DFT results

Formula, Symmetry, System, Functional, Result, experimental value
strontium scandium selenide (Sr2Sc2Se5), Cmc21, -, DFT-r2SCAN, density 4.53 g/cc; atomization energy per atom 4.79 eV per atom, -
La2V2Ge3, Cmcm, -, DFT-r2SCAN, density 6.53 g/cc; energy above the lowest-energy combination of other phases 108 meV/atom; atomization energy per atom 4.73 eV per atom; DOS at the Fermi level 0.58 per eV per atom, -
Fe-Pd compound FePd2, I4/mmm, -, DFT-r2SCAN, density 10.36 g/cc; energy above the lowest-energy combination of other phases 6 meV/atom; atomization energy per atom 4.44 eV per atom; DOS at the Fermi level 0.50 per eV per atom, -
pyrite-type PtSb2, Pa-3, spin-unpolarized, r2SCAN+rVV10, density 10.72 g/cc; atomization energy per atom 4.43 eV per atom; DOS at the Fermi level 0.039 per eV per atom, PtSb2 (Pa-3): density 10.964 g/cm³ (300 K)
copper tungsten oxide (Cu2WO6), P-1, -, DFT-r2SCAN, density 5.76 g/cc; energy above the lowest-energy combination of other phases 50 meV/atom; atomization energy per atom 4.97 eV per atom, -
TaMo2C2, C2/m, -, DFT-r2SCAN, density 10.93 g/cc; energy above the lowest-energy combination of other phases 99 meV/atom; atomization energy per atom 7.14 eV per atom; DOS at the Fermi level 0.46 per eV per atom, -
LiCa6NiGe2O12, R32, -, DFT-r2SCAN, density 4.22 g/cc; atomization energy per atom 5.32 eV per atom, -
cobalt rhodium antimonide (Co2RhSb3), P-6m2, -, r2SCAN+rVV10, density 9.37 g/cc; energy above the lowest-energy combination of other phases 88 meV/atom; atomization energy per atom 4.23 eV per atom; DOS at the Fermi level 0.48 per eV per atom, -
Nb2MoTe4, P-1, -, r2SCAN+rVV10, density 6.91 g/cc; energy above the lowest-energy combination of other phases 51 meV/atom; atomization energy per atom 4.64 eV per atom; DOS at the Fermi level 0.36 per eV per atom, -
tin telluride (Sn5Te4), P-43m, -, r2SCAN+rVV10, density 6.04 g/cc; energy above the lowest-energy combination of other phases 191 meV/atom; atomization energy per atom 3.10 eV per atom; DOS at the Fermi level 0.45 per eV per atom, -
Ge2N, P-3m1, -, DFT-r2SCAN, density 5.50 g/cc; energy above the lowest-energy combination of other phases 362 meV/atom; atomization energy per atom 3.92 eV per atom; DOS at the Fermi level 0.30 per eV per atom, -
CuSn(OH)6, P-1, -, r2SCAN+rVV10, density 4.12 g/cc; energy above the lowest-energy combination of other phases 17 meV/atom; atomization energy per atom 3.97 eV per atom, -
lead titanium nitride (PbTi13N13), P4/nmm, -, DFT-r2SCAN, density 5.83 g/cc; energy above the lowest-energy combination of other phases 54 meV/atom; atomization energy per atom 6.48 eV per atom; DOS at the Fermi level 0.40 per eV per atom, -
Mn-Fe-Al compound MnFeAl2, I-4m2, -, DFT-r2SCAN, density 5.14 g/cc; energy above the lowest-energy combination of other phases 31 meV/atom; atomization energy per atom 4.03 eV per atom; DOS at the Fermi level 0.53 per eV per atom, -
TeO, P1, -, r2SCAN+rVV10, density 5.60 g/cc; energy above the lowest-energy combination of other phases 30 meV/atom; atomization energy per atom 3.49 eV per atom, TeO (amorphous): density 5.68 g/cm³
CuGe2O5, C2/m, -, DFT-r2SCAN, density 6.19 g/cc; energy above the lowest-energy combination of other phases 24 meV/atom; atomization energy per atom 4.76 eV per atom, -